Within MVS, ordered Mg1.5Zn0.5Au (P4/mmm) is found to have a theoretical VBM–CBM gap of 0.00 eV.
Within HISS+SOC, PtPdTe2Se2 (Pc) is found to have a theoretical VBM–CBM gap of 0.00 eV.
Within hybrid DFT (HSE06), the PbSnSe2 (100) surface (Cmmm) (10.6 Å thick) is found to have a theoretical VBM–CBM gap of 0.00 eV.
the BeCdSe2 (100) surface (Pna2_1) (13.5 Å thick) was studied in HISS, where its theoretical VBM–CBM gap equals 3.29 eV.
Within hybrid DFT (HSE06), a (010) film of Sc4FeGa (about 12 Å thick, orientation given in the ordered crystal's axes, with magnesium in place of the outermost scandium) is found to have a theoretical VBM–CBM gap of 0.00 eV.
Within DFT-PBEsol, LuTaO4 (C2/m) is found to have a theoretical VBM–CBM gap of 3.79 eV.
Within PBEsol+DMFT, the (100) surface of Fe2Pd8Au (C2/m) (13.2 Å film) is found to have a theoretical VBM–CBM gap of 0.00 eV.
the ordered Hf1.5Zr0.5BiP (11-20) surface (P3m1) (3.8 Å thick) was studied in HSEsol, where its theoretical VBM–CBM gap equals 0.00 eV.